{"formula": "SiF3/Cu(111), clean surface", "case": "molecular adsorption, coverage 1.14 nm⁻²", "xc": "rev-vdW-DF2", "shortest bond from adsorbate Si to surface Cu [Å]": 2.27}